| compound | space group | system | theory | remark | net spin on the atom (in its Voronoi cell) [electrons] |
|---|---|---|---|---|---|
| o-HfO2 | Pca21 | pair made of Hf-site Al and an O monovacancy, charge 0, spin 1/2, on the O site with 4 Hf at a mean 2.18 Å, about C1 symmetry, nucleus: Hf with 6 O at 2.03 to 2.25 Å, 3.42 Å from the atom with the most spin | r2SCAN on HSE06 geometries | the electron may be partly the host's own | 0.141 |